Simulation summary

With SCAN+rVV10, we obtain for the Mg5La2Sc(100) surface (I4/mmm) (12.5 Å thin film) (remark: doubtful: the cell's symmetry or starting geometry may have kept it from a lower structure) a workfunction of 3.46 eV.
With rVV10, we obtain for a sheet of Si2Se (Cmcm) (1 layer) a theoretical direct gap E_g,dir of 0.178 eV.
With HSE, we obtain for the RuCuZn2(110) surface (Fm-3m) (8.3 Å thin film) (remark: doubtful: it includes the strain energy of another functional's geometry) a γ_surf of 1.50 J m-2.
Calculations on In substituting for Ge in SrCu2GeSe4 (Ama2) (16.7% In) with r²SCAN yield a lattice parameter along the a axis of 10.74 angstrom, a length of lattice vector b of 10.88 angstrom, a length of lattice vector c of 6.614 angstrom, a ⟨d⟩ from the doped site to its 4 NNs of 2.565 angstrom and a ΔV_atom/V_atom of 0.979 %.
With TM, we obtain for the PtBi2Se(11-20) surface (R-3m) (7.9 Å thin film) (remark: doubtful: it includes the strain energy of another functional's geometry) a γ_surf of 0.70 J m-2.
With PET-OMat-S (machine-learned potential), we obtain for MnNiZn4Cd2 (P4/mmm) a bulk modulus K of 68 GPa.
Calculations on C incorporated on the N sublattice (site 4 of 8) in NbMo3N4 (P3m1) (12.5% C-doped) with HSE yield a density of electronic states g(E) within roughly 0.4 eV on either side of the Fermi level of 0.302 states/eV per atom.
Calculations on Bi2Fe4SO8 (Pm) (near configuration) with r²SCAN (remark: not the ground state; doubtful) yield a net spin magnetic moment per cell of 32 μ_B and a pair interaction energy (negative = attractive) of 0.690 eV.